Computed values

r2SCAN meta-GGA gives ZrPd5Sb (P4/mmm) a 4d-projected electron count per Zr site in the occupied bands of 2.7, a Zr 4d-band center vs. E_F (occupied states) of -3.60 eV, a 4d-projected electron count per Pd site in the occupied bands of 9.3, a Pd 4d-band center vs. E_F (occupied states) of -3.63 eV, a 5s-projected electron count per Sb site in the occupied bands of 1.6 and a Sb 5s-band center vs. E_F (occupied states) of -10.28 eV. r2SCAN+U gives RbNpWO6 (Imma) a 4p-projected electron count per Rb site in the occupied bands of 6.0, a band center ε_4p − E_VBM of occupied Rb states of -10.45 eV, a 6d-projected electron count per Np site in the occupied bands of 1.5, a band center ε_6d − E_VBM of occupied Np states of -3.97 eV, a 5f-projected electron count per Np site in the occupied bands of 3.5 and a band center ε_5f − E_VBM of occupied Np states of -1.66 eV. r2SCAN meta-GGA predicts that YRh6Sb4 (P-6m2) has a 4d-projected electron count per Y site in the occupied bands of 2.1, an Y 4d-band center vs. E_F (occupied states) of -2.99 eV, a 4d-projected electron count per Rh site in the occupied bands of 8.5, a Rh 4d-band center vs. E_F (occupied states) of -2.69 eV, a 5s-projected electron count per Sb site in the occupied bands of 1.5 and a Sb 5s-band center vs. E_F (occupied states) of -10.70 eV. r2SCAN meta-GGA predicts that Ac5Am (No. 65) has a 5f-projected electron count per Am site in the occupied bands of 6.7 and an Am 5f-band center vs. E_F (occupied states) of -0.86 eV. r2SCAN meta-GGA gives La4Ru2Ag (No. 1) a 5d-projected electron count per La site in the occupied bands of 2.1, a La 5d-band center vs. E_F (occupied states) of -1.80 eV, a 4f-projected electron count per La site in the occupied bands of 0.2, a La 4f-band center vs. E_F (occupied states) of -1.68 eV, a 4d-projected electron count per Ru site in the occupied bands of 7.4 and a Ru 4d-band center vs. E_F (occupied states) of -2.00 eV. r2SCAN meta-GGA gives Cs2AmO4 (No. 139) a 2p-projected electron count per O site in the occupied bands of 4.7 and a band center ε_2p − E_VBM of occupied O states of -2.54 eV. r2SCAN meta-GGA gives Sr2NdSbO6 (P21/c) a 5d-projected electron count per Nd site in the occupied bands of 1.3, a band center ε_5d − E_VBM of occupied Nd states of -2.13 eV, a 5s-projected electron count per Sb site in the occupied bands of 0.7, a band center ε_5s − E_VBM of occupied Sb states of -6.94 eV, a 5p-projected electron count per Sb site in the occupied bands of 1.1 and a band center ε_5p − E_VBM of occupied Sb states of -3.75 eV. r2SCAN meta-GGA gives Y2NiRh2Si3 (No. 38) a 3p-projected electron count per Si site in the occupied bands of 2.9 and a Si 3p-band center vs. E_F (occupied states) of -3.45 eV. r2SCAN meta-GGA predicts that ScFe2Ga (No. 51) has a 3d-projected electron count per Sc site in the occupied bands of 1.9, a Sc 3d-band center vs. E_F (occupied states) of -1.94 eV, a 3d-projected electron count per Fe site in the occupied bands of 6.8, a Fe 3d-band center vs. E_F (occupied states) of -2.47 eV, a 4s-projected electron count per Ga site in the occupied bands of 1.3 and a Ga 4s-band center vs. E_F (occupied states) of -6.82 eV. r2SCAN+rVV10 predicts that CdGa2Br2Cl6 (No. 147) has a 4d-projected electron count per Cd site in the occupied bands of 10, a band center ε_4d − E_VBM of occupied Cd states of -8.10 eV, a 4s-projected electron count per Ga site in the occupied bands of 0.9, a band center ε_4s − E_VBM of occupied Ga states of -8.58 eV, a 4p-projected electron count per Ga site in the occupied bands of 1.5 and a 4p-projected electron count per Br site in the occupied bands of 5.3. r2SCAN meta-GGA gives Mg2CdAs2 (No. 156) a 4d-projected electron count per Cd site in the occupied bands of 10, a band center ε_4d − E_VBM of occupied Cd states of -9.00 eV, a 4s-projected electron count per As site in the occupied bands of 1.8, a band center ε_4s − E_VBM of occupied As states of -10.79 eV, a 4p-projected electron count per As site in the occupied bands of 4.9 and a band center ε_4p − E_VBM of occupied As states of -2.57 eV. r2SCAN+rVV10 gives La2PdAgSb4 (No. 115) a 5d-projected electron count per La site in the occupied bands of 2.2, a La 5d-band center vs. E_F (occupied states) of -2.42 eV, a 4f-projected electron count per La site in the occupied bands of 0.2, a La 4f-band center vs. E_F (occupied states) of -1.47 eV, a 4d-projected electron count per Pd site in the occupied bands of 9.4 and a Pd 4d-band center vs. E_F (occupied states) of -2.71 eV. r2SCAN+rVV10 gives C13H15NO5S (P-1) a 2p-projected electron count per N site in the occupied bands of 3.4, a band center ε_2p − E_VBM of occupied N states of -4.58 eV, a 3p-projected electron count per S site in the occupied bands of 1.5 and a band center ε_3p − E_VBM of occupied S states of -7.39 eV. r2SCAN meta-GGA predicts that Zr2Ru5InB2 (No. 127) has a 4d-projected electron count per Zr site in the occupied bands of 2.8, a Zr 4d-band center vs. E_F (occupied states) of -2.49 eV, a 4d-projected electron count per Ru site in the occupied bands of 7.3, a Ru 4d-band center vs. E_F (occupied states) of -2.40 eV, a 5s-projected electron count per In site in the occupied bands of 1.0 and an In 5s-band center vs. E_F (occupied states) of -6.46 eV. r2SCAN meta-GGA gives Sc2Ir4GaAl (No. 123) a 4p-projected electron count per Ga site in the occupied bands of 2.4, a Ga 4p-band center vs. E_F (occupied states) of -4.53 eV, a 3p-projected electron count per Al site in the occupied bands of 2.3 and an Al 3p-band center vs. E_F (occupied states) of -4.48 eV. r2SCAN meta-GGA predicts that SrLa2Zn2Ga2 (No. 166) has a 4s-projected electron count per Ga site in the occupied bands of 1.4, a Ga 4s-band center vs. E_F (occupied states) of -6.44 eV, a 4p-projected electron count per Ga site in the occupied bands of 3.0 and a Ga 4p-band center vs. E_F (occupied states) of -1.99 eV.